| Crystal | Symmetry | System | Method | Remark | E_f [eV] |
|---|---|---|---|---|---|
| ZrS₂I₂ | C2/m | neutral Zr on the S site (Zr_S) (site 1 of 2), 30-atom cell, μi = μi(pure element) | MACE-MPA-0+D3(BJ) (machine-learned potential) | - | 0.04 |
| Ca₂Pt₄GaSi₃ | P4̄m2 | neutral Pt on the Si site (Pt_Si) (5-fold site), 40-atom cell, μi = μi(pure element) | r2SCAN meta-GGA | - | 1.22 |
| K₂Y₄Cu₄Se₉ | C2/m | neutral interstitial Se (Seᵢ), 38-atom cell, μi = μi(pure element) | DFT (PBEsol) | doubtful: it relaxed to a cell whose proportions differ from the given one's by over 8% | 0.57 |
| Pd9Sn2Bi | P4/mmm | neutral Sn vacancy, 24-atom cell, from the pure elements | SCAN+rVV10 | doubtful: it includes the strain energy of another functional's geometry | 3.44 |
| Sc9Ga3O2 | P-3m1 | neutral Sc vacancy (14-fold site), 28-atom cell, from the pure elements | DFT (PBEsol) | - | 1.44 |
| α-Y₂Si₂O₇ | - | neutral O vacancy (V_O) (site 10 of 14), 44-atom cell, μi = μi(pure element) | SevenNet-0 (machine-learned potential) | - | 6.24 |
| TiPt₄S₁₀ | P3̄m1 | neutral Pt vacancy (V_Pt) (site 1 of 2), 45-atom cell, μi = μi(pure element) | rVV10 | - | 4.30 |
| HfPt₄Se₁₀ | P3̄m1 | neutral Se vacancy (V_Se) (site 3 of 5), 45-atom cell, μi = μi(pure element) | r2SCAN+D3(BJ)-ATM | doubtful: it includes the strain energy of another functional's geometry | 1.97 |